First-principles data

Within r²SCAN+rVV10, Ge₂As₂Te₅ (0001) grown on TlI (010) is found to have a separation work of 0.33 J/m^2, a shortest interatomic distance across the interface of 3.65 angstrom and an interface dipole barrier of 0.07 eV. P-3m1 TiSe2(0001) on P63/m Nb3Te4(11-20) was studied in r²SCAN+rVV10, where its separation work equals 0.30 J/m^2, its shortest interatomic distance across the interface equals 2.69 angstrom and its CPD equals 1.05 eV. Zn (0001) grown on Ta₆S (001) was studied in r²SCAN+rVV10, where its separation work equals 3.84 J/m^2, its shortest interatomic distance across the interface equals 2.57 angstrom and its CPD equals 0.59 eV. Within r²SCAN+rVV10, Sn (101) grown on TaVO₅ (010) (remark: this method failed a lab check: work of separation) is found to have a separation work of 0.60 J/m^2. Within r²SCAN+rVV10, La₂SiO₅ (010) grown on Li₂AgSb (110) is found to have a separation work of 1.15 J/m^2, a shortest interatomic distance across the interface of 1.90 angstrom and an interface dipole barrier of -1.92 eV. YOF (0001) with an Al₆Ge₅ (11-20) overlayer was studied in r²SCAN+rVV10 with HSE06 band edges, where its valence-band edge of Al₆Ge₅ above that of YOF equals 4.48 eV and its conduction-band edge of Al₆Ge₅ above that of YOF equals -1.37 eV. Fm-3m NbC(100) on P21 HfZrO4(001) [ferroelectric hafnia (100)] was studied in r²SCAN+rVV10 (remark: this method failed a lab check: work of separation), where its separation work equals 1.86 J/m^2. Within r²SCAN+rVV10, AuSn (10-11) grown on TiC (100) is found to have a separation work of 1.78 J/m^2, a shortest interatomic distance across the interface of 2.22 angstrom and a CPD of -0.27 eV.